First-principles data

PBEsol+DMFT gives Mn$_3$Sn$_2$ (Pnma) (shear strain of +3.6% between the [100] and [010] directions) a largest long-lived d-shell local moment in the paramagnetic state of 2.763 μB and a largest instantaneous d-shell magnetic moment of 3.114 μB.
PBEsol+DMFT gives MnIrO$_4$ (C2/m) a largest long-lived d-shell local moment in the paramagnetic state of 3.057 μB and a largest instantaneous d-shell magnetic moment of 3.251 μB.
PBEsol+DMFT gives FePt$_3$Pd$_{12}$ (P4/mmm) (cell parameters taken from FePt$_3$Ni$_{12}$) a largest long-lived d-shell local moment in the paramagnetic state of 2.541 μB and a largest instantaneous d-shell magnetic moment of 2.755 μB.
PBEsol+DMFT predicts that Pt$_2$CoAl$_2$ (I4/mmm) has a largest long-lived d-shell local moment in the paramagnetic state of 1.605 μB, a largest instantaneous d-shell magnetic moment of 1.849 μB and an effective mass enhancement of 5.728.
PBEsol+DMFT predicts that Mn4FeIr3 (I4/mmm) has a largest long-lived d-shell local moment in the paramagnetic state of 3.234 μB and a largest instantaneous d-shell magnetic moment of 3.474 μB.
PBEsol+DMFT predicts that TiSnS$_2$Se$_2$ (Cm) (uniaxial strain ∥ [010]: -2.4%) has a largest long-lived d-shell local moment in the paramagnetic state of 0.033 μB, a largest instantaneous d-shell magnetic moment of 1.449 μB and an effective mass enhancement of 1.034.
PBEsol+DMFT predicts that MnGe$_2$SeTe$_2$ (I4/mmm) (remark: not the ground state) has a largest long-lived d-shell local moment in the paramagnetic state of 4.835 μB and a largest instantaneous d-shell magnetic moment of 4.852 μB.
PBEsol+DMFT gives FeNi$_9$Cu$_2$ (P4/mmm) (uniaxial strain ∥ [001]: -2.4%) a largest long-lived d-shell local moment in the paramagnetic state of 2.494 μB and a largest instantaneous d-shell magnetic moment of 2.728 μB.
PBEsol+DMFT predicts that Mn$_3$Fe$_3$PtPd (P4mm) (cell parameters taken from Mn$_3$Fe$_3$PtNi) has a largest long-lived d-shell local moment in the paramagnetic state of 3.603 μB and a largest instantaneous d-shell magnetic moment of 3.752 μB.
PBEsol+DMFT gives NiZnC4N4 (P42/mcm) a largest long-lived d-shell local moment in the paramagnetic state of 0.009 μB and a largest instantaneous d-shell magnetic moment of 0.914 μB.
PBEsol+DMFT gives ScAgNiGa (P63mc) a largest long-lived d-shell local moment in the paramagnetic state of 0.034 μB, a largest instantaneous d-shell magnetic moment of 0.997 μB and an effective mass enhancement of 1.081.
PBEsol+DMFT predicts that MnCu$_4$Cd$_5$ (P4/mmm) has a largest long-lived d-shell local moment in the paramagnetic state of 3.289 μB and a largest instantaneous d-shell magnetic moment of 3.428 μB.
PBEsol+DMFT predicts that MgTaCoAu (P4mm) has a largest long-lived d-shell local moment in the paramagnetic state of 0.352 μB, a largest instantaneous d-shell magnetic moment of 1.449 μB and an effective mass enhancement of 1.307.
PBEsol+DMFT gives ScRhGeAl$_4$ (P4/mmm) a largest long-lived d-shell local moment in the paramagnetic state of 0.000 μB, a largest instantaneous d-shell magnetic moment of 1.088 μB and an effective mass enhancement of 1.008.
PBEsol+DMFT predicts that Y$_2$Ir$_2$Co (Immm) (P = 15 GPa) has a largest long-lived d-shell local moment in the paramagnetic state of 0.793 μB, a largest instantaneous d-shell magnetic moment of 1.587 μB and an effective mass enhancement of 1.837.
PBEsol+DMFT gives anti-CdI2-type dititanium monoxide (P$\bar{3}$m1) (uniaxial strain ∥ [0001]: +1%) a largest long-lived d-shell local moment in the paramagnetic state of 0.092 μB, a largest instantaneous d-shell magnetic moment of 1.576 μB and an effective mass enhancement of 1.226.